Formula; Space group; Theory; Result
hexagonal F10Gd3Rb; P63mc; r2SCAN shifted to the HSE06 gap; "static refractive index n(0) 1.52; high-frequency dielectric constant 2.31; real part of the complex refractive index at 589 nm 1.53; zero-frequency electronic birefringence Δn(0) 0.001; birefringence at 589 nm 0.001; Abbe's number 110"
Y3RhPt2Al2Sn; Amm2; r2SCAN meta-GGA; "ε″ (interband, 0.5 eV) 43; ε″ (interband, 0.75 eV) 29; ε″ (interband, 1 eV) 24; ε″ (interband, 1.25 eV) 22; ε″ (interband, 1.5 eV) 19; ε″ (interband, 2 eV) 17"
orthorhombic B4IrLa2Ru4; Fmmm; r2SCAN meta-GGA; "ε″ (interband, 3 eV) 14; ε″ (interband, 5 eV) 10"
rhombohedral ErLiS2; R-3m; r2SCAN meta-GGA; "mean atoms-in-molecules (AIM) charge on Li 0.91 e; mean atoms-in-molecules (AIM) charge on Er 1.96 e; mean atoms-in-molecules (AIM) charge on S -1.44 e"
orthorhombic Cu5Pd6V; Cmmm; r2SCAN meta-GGA; "shortest V–Pd bond length 2.60 angstrom; shortest Pd–Cu bond length 2.61 angstrom"
PdPtB; P2/m; r2SCAN meta-GGA; "lightness in the CIE L*a*b* color space 74; CIELAB a* 0.00; b* 3; CIE 1976 a,b chroma 3"
monoclinic Ag2Br8InPb; P2/m; HSE06 hybrid DFT; computed band gap 0.00 eV
Fe7Ti3O15; Cc; r2SCAN+U; average electron effective mass 13.00 m₀